Calculated properties

## In3Hg3As2PSe3 (Cm), +1.5% biaxial strain in the (010) plane
PBEsol results
remark: without LO-TO splitting
highest phonon wavenumber at q = 0 (without LO–TO splitting): 305 cm^-1

## InPd2 (R3m)
PET-OMAD-S (machine-learned potential) results
remark: without LO-TO splitting
highest phonon wavenumber at q = 0 (without LO–TO splitting): 210 cm^-1